DFT results

At the r2SCAN meta-GGA level, an O atom (bonded to 1 In and 3 Ga; 2.48 Å from the defect) at an O vacancy holding one H (charge -1; as H on metal; the missing O was bonded to 1 In, 1 Ga and 2 Zn; nearest metals Zn at 1.9 Å, Zn at 2.0 Å, Ga at 2.2 Å, In at 2.2 Å and Ga at 3.4 Å) in amorphous In-Ga-Zn oxide (In:Ga:Zn = 1:4:1) (remark: not checked against measurements; a learned potential made the glass; metals trap two of the electrons, and in HSE06 such forms are almost never as stable as charge +1; includes a lasting rearrangement of the glass; without the cell's charged background, about 0.2 eV higher per unit of positive charge; with the core hole its sign may differ) shows an initial-state chemical shift of the O 1s binding energy from its mean in the defect-free film of -0.22 eV and a ΔE_B(O 1s, initial state) with respect to the same site in the defect-free cell of -0.15 eV.